Calculated properties

compound  space group  system  theory  remark  result
ZrVSe4  P2/m  As substituting for Se (next to 1 V and 2 Zr), 25% As  HSE06+D3(BJ)  -  net spin moment of the cell 0.801 μB; largest spin moment on one atom 1.222 μB
CaZn2GaAl(100)  Imm2, No. 44  film thickness 10.2 Å  PBEsol  -  work function 4.0 eV
Mg3MnO4  I4/mmm, No. 139  -  PBEsol  not the ground state  density of states within about 0.2 eV of the Fermi level 0.081 states/eV per atom; spin polarisation near the Fermi level -41.98 %; shear modulus (Hill average) 99.70 GPa; Young's modulus (Hill average) 244.7 GPa; elastic constant C11 250.3 GPa; elastic constant C12 84.78 GPa
Rh2Al5  P63/mmc, No. 194  substitutional Ti on the Rh site (12-fold site), 1/8 substitution  HSE12  -  density of states within about 0.4 eV of the Fermi level 0.226 states/eV per atom
LiZnCl3  Cmc21, No. 36  2D sheet, thickness of 3 layers  LDA  -  ionization energy 7.9 eV
Co3SiGe3  Cm, No. 8  -  PBEsol  -  density of states within about 0.4 eV of the Fermi level 0.806 states/eV per atom; highest zone-centre vibration of the computed cell 377.0 cm⁻¹
L21 TiFe2Si(110)  -  film thickness 9.9 Å  BEEF-vdW  -  work function 4.6 eV
GeSiN2O  Pmm2, No. 25  substitutional S on the N site (next to 1 Ge and 2 Si), 1/16 substitution  HSE06  -  calculated widest gap near the Fermi level 2.041 eV; calculated gap between filled and empty levels 2.041 eV; net spin moment of the cell 1 μB; largest spin moment on one atom 0.151 μB
Sr2OsO6  P-3, No. 147  neutral O monovacancy, 27-atom host supercell, chemical potentials taken from the elemental phases  MACE-MPA-0 (machine-learned potential)  -  formation energy 1.1 eV
Y2Pt10Al3Ga  Amm2, No. 38  -  PET-OMAD-S (machine-learned potential)  -  transverse speed of sound in a polycrystal 2.181 km/s; elastic Debye temperature 291.5 K
Ni3Sn4  R-3m  (10-11) surface, 10.5 Å film  r2SCAN  -  surface energy 1.0 J/m²
Al2NP  Pmc21  (110) surface, 9.0 Å film  HSE06  -  ionization energy 5.8 eV